Simulation summary

Calculations on Al2MgO4 spinel [Fd-3m] with PW91 yield a formation enthalpy of -3.1 eV atom⁻¹. Measurements on it find a formation enthalpy of -2306.2 kJ/mol (298 K).

Calculations on ordered Mg0.75Zn0.25O [P3m1] with r²SCAN yield a formation enthalpy of -2.6 eV atom⁻¹.

Calculations on MoN [P63/mmc] with PET-OMAD-S (machine-learned potential) yield a formation enthalpy of -0.6 eV atom⁻¹. As measured, MoN (phase not stated) has a formation enthalpy of -70 kJ/mol.

With PET-OMat-S (machine-learned potential), we obtain for Mo2S5Se3Sn2 [Cm] (remark: doubtful: it includes the strain energy of another functional's geometry) a formation enthalpy of -0.3 eV atom⁻¹.